Simulation summary

compound; symmetry; system; experimental value; functional; result
tetragonal ordered AlAs0.5Sb0.5; P-4m2; -; -; PBE+D3; min. optical phonon freq. at Γ (imag. as negative) 76.90 1/cm
BaY2CoO5; Immm; -; -; SevenNet-0 (machine-learned potential); min. optical phonon freq. at Γ (imag. as negative) 47.39 1/cm
tetragonal Sc2GaN3; I4/mmm; -3.6% [001] uniaxial strain, lateral dimensions fixed; -; PET-OMat-S (machine-learned potential); min. optical phonon freq. at Γ (imag. as negative) -81.08 1/cm
orthorhombic HfO2; Pca21; -; HfO2 (phase not stated): electronic permittivity 4 (refractive index squared), refractive index 2.08 (at 600 nm, 298 K); PBE; "min. optical phonon freq. at Γ (imag. as negative) 116.4 1/cm; mean high-frequency relative permittivity 4.992; n∞ (orientational average) 2.234"
hexagonal BaAlGe; P-6m2; -; -; PBEsol+D3(BJ); min. optical phonon freq. at Γ (imag. as negative) 62.66 1/cm
C; -; free-standing 2D crystal, in-plane uniaxial ε = +4.8%, ⊥ shortest lattice translation; -; PBEsol; min. optical phonon freq. at Γ (imag. as negative) 873.9 1/cm
monoclinic ZrCrO5; Pm; -; -; PET-MAD-S 1.6 (machine-learned potential); min. optical phonon freq. at Γ (imag. as negative) -569.8 1/cm
monoclinic ordered Hf0.25Zr0.75N; C2/m; -; -; PBEsol; min. optical phonon freq. at Γ (imag. as negative) 107.4 1/cm
orthorhombic ordered In0.4Al0.6P; Imm2; +2% equibiaxial strain in (100); -; PBEsol; min. optical phonon freq. at Γ (imag. as negative) 62.56 1/cm
hexagonal Zr2Nb3N5; P-6m2; -; -; PET-OMat-S (machine-learned potential); min. optical phonon freq. at Γ (imag. as negative) 94.40 1/cm
tetragonal B5P2As2Sb; I-4m2; -; -; PBEsol; min. optical phonon freq. at Γ (imag. as negative) 116.7 1/cm
L12 PdCu3; Pm-3m; +2% equibiaxial strain in (111); -; MEAM (force field); min. optical phonon freq. at Γ (imag. as negative) 112.4 1/cm